Simulation summary

compound, space group, system, theory, remark, result
gaseous C6F14, -, name: perfluorohexane, binary-encounter-Bethe (BEB) theory on Hartree-Fock orbitals with an ωB97M-V threshold, its ionization threshold is unsure, total electron-impact ionization cross section at the peak 19.9 Å²
tungsten disilicide, "I4/mmm, no. 139", "freestanding 1.78-nm-thick (101)-oriented thin film, 18 atomic planes, both surfaces ending in Si 0.99 Å above the adjacent W plane as cut", RPBE on rescaled r2SCAN geometries, this method missed its lab check on elements' work functions, work function 4.95 eV
non-crystalline HfO₂ carrying 6.7 OH per nm² of surface, -, "surface Hf atom (bonded to 7 O; 2.6 Å below the adsorbate-free surface's top heavy atom) beside intact adsorbed Zr(NMe2)4, areal coverage of 0.84 per square nanometer", HSE06 ΔSCF on r2SCAN+rVV10 geometries, "its lab check passed, but had no case like this; one small patch, and a learned potential made the glass; its calibration, in a metal, may not carry over; at best metastable, as a reacted form is lower; a bond of the surface opens; less sure for a transition metal in a compound", "Hf 4f7/2 binding energy (referenced to the vacuum level of the adsorbate-free surface, calibrated to one measured line) 21.13 eV"
zinc oxide, -, "Li interstitial, +1 charge state, 1 × 10²⁰ defects per cm³, excluding phonon scattering by free carriers", HSE06 (partly with r2SCAN force constants) + T-matrix and Boltzmann transport, the same calculation in r2SCAN missed its lab check on dopants that give free carriers; the defect's scattering is probably a little low; the longest shear waves are probably too slow, average phonon-defect scattering rate at 0.5 THz 0.011 ns⁻¹; average phonon-defect scattering rate at 1 THz 0.19 ns⁻¹
amorphous InGaZnO_x (In/Ga/Zn molar ratio 3/1/1), -, "O atom (bonded to 3 In; 3.81 Å from the defect) at an O vacancy (charge +2; the missing O was bonded to 4 In; nearest metals In at 2.3 Å, In at 2.4 Å, In at 2.5 Å, In at 2.6 Å and In at 3.6 Å)", DFT (r2SCAN), such values missed their lab check; a learned potential made the glass, NQCC C_Q for ¹⁷O -4.43 MHz; η_Q 0.66
InGaZnO₄ quenched into the amorphous state at 270 K ps⁻¹, -, "Ga atom (bonded to 4 O at 1.82 to 1.90 Å), pristine, quenched model 4", LAK on r2SCAN geometries, such values missed their lab check; a learned potential made the glass, C_Q(⁷¹Ga) -17.4 MHz
"bare Si(100), with buckled dimers (p(2×2))", -, "O atom (bonded to H and O, and to Si of the surface) of intact adsorbed H2O2, coverage 0.85 per nm²", PBEsol ΔSCF on r2SCAN+rVV10 geometries, "at best metastable, as a reacted form is lower; less sure, as electrons probably drifted into a level that the hole pulls down", "O 1s binding energy (referenced to the vacuum level of the adsorbate-free surface, calibrated to one measured line) 539.37 eV"
gas-phase dissociative ionization e⁻ + NiF(acac) → Ni(acac) + F⁺ + 2 e⁻, -, acac: acetylacetonato, B2GP-PLYP-D3(BJ)//ωB97X-D3(BJ), not checked against measurements, thermochemical threshold E_th(0 K) 21.55 eV